crystal & space group & system & theory & remark & oxygen-17 hyperfine interaction tensor eigenvalue closest to zero [MHz] & ¹⁷O A-tensor eigenvalue of intermediate magnitude [MHz] & oxygen-17 hyperfine interaction tensor eigenvalue farthest from zero [MHz] & core contribution to the ¹⁷O Fermi contact term [MHz] \\
\hline
θ-Al$_2$O$_3$ & C2/m & hafnium-for-aluminum substitution adjacent to an aluminum monovacancy (HfAl–VAl), charge +1, spin 3/2, on the Al site with 4 O at a mean 1.77 Å and the Al site with 4 O at a mean 1.77 Å, about Cs symmetry, nucleus: O with 3 Al at 1.76 to 1.89 Å, 2.46 Å from the atom with the most spin, mean of 2 alike & HSE & the ground state is unsure & -3.17 & -3.32 & -21.5 & 4.95 \\
monoclinic HfO2 & P21/c & Lu on Hf's site next to interstitial Cu, charge +1, spin 1/2, about C1 symmetry, nucleus: O with 1 Cu at 1.91 Å, 2 Hf at 2.11 to 2.18 Å and 1 Lu at 2.25 Å, 1.91 Å from the atom with the most spin & HSE & - & -23.0 & -23.2 & -72.3 & 13.0 \\
β-Ga$_2$O$_3$ & - & carbon-for-oxygen substitution adjacent to a silicon-for-gallium substitution (CO–SiGa), charge 0, spin 1/2, on the Ga site with 4 O at a mean 1.84 Å and the O site with 3 Ga at a mean 1.87 Å, about C1 symmetry, nucleus: O with 1 Si at 1.68 Å and 2 Ga at 2.05 to 2.15 Å, 2.81 Å from the atom with the most spin & HSE & - & -5.15 & -5.27 & -12.7 & 1.67 \\
monoclinic ZrO$_2$ & P2$_1$/c & nitrogen-for-oxygen substitution adjacent to a nitrogen-for-oxygen substitution (NO–NO), charge +3, spin 1/2, on the O site with 3 Zr at a mean 2.09 Å and the O site with 3 Zr at a mean 2.09 Å, about C1 symmetry, nucleus: O with 4 Zr at 2.15 to 2.27 Å, 2.99 Å from the atom with the most spin & HSE & - & -0.62 & -0.65 & -7.24 & 1.66 \\